{"compound": "CuAu2TiSe4", "space_group": "P21/m", "method": "r2SCAN+rVV10", "energy of formation [eV per atom]": -0.44}
{"compound": "RhAs₄", "space_group": "R3̄m", "method": "r2SCAN+rVV10", "energy of formation [eV per atom]": -0.09}